First-principles data

TaFeCo (Imma), (103) surface
functional: DFT-r2SCAN
work function Φ: 4.45 eV

AlRe4V3 (1 0 5) (I4/mmm, no. 139)
functional: DFT-r2SCAN
work function Φ: 4.35 eV

Al4Au3Zr2 (0 2 1) (Cmce, no. 64)
functional: DFT-r2SCAN
work function Φ: 4.53 eV

Sb8Te (1 0 -1) (C2/m, no. 12)
functional: r²SCAN+rVV10
work function Φ: 4.23 eV

CoIr2 (Immm), (013) surface
functional: DFT-r2SCAN
work function Φ: 5.35 eV

NbCuAg (Cmme), (001) surface
functional: DFT-r2SCAN
work function Φ: 4.21 eV

CoSi3Tb (1 0 0) (I4mm, no. 107), without spin polarization
functional: DFT-r2SCAN
work function Φ: 4.17 eV

AgIn2Th5 (1 1 1) (I4/mcm, no. 140)
functional: DFT-r2SCAN
work function Φ: 3.47 eV

AlFe3Si2 (1 0 3) (P4/mmm, no. 123), without spin polarization
functional: DFT-r2SCAN
work function Φ: 4.84 eV

Au2N5Ti6 (0001) (R-3m, no. 166)
functional: DFT-r2SCAN
work function Φ: 4.26 eV

CdOZr2 (10-13) (P63/mmc, no. 194)
functional: DFT-r2SCAN
work function Φ: 3.59 eV

Al3Hf2Mn (21-31) (R-3m, no. 166)
functional: DFT-r2SCAN
work function Φ: 3.93 eV